Computed values

Q: What does r2SCAN meta-GGA give for Ca4AuGe3 (Pmm2)?
A: The colour CIELAB (L*) is 72, the colour CIELAB (a*) is -1, the colour CIELAB (b*) is 0.00 and the colour CIELAB (C*) is 1.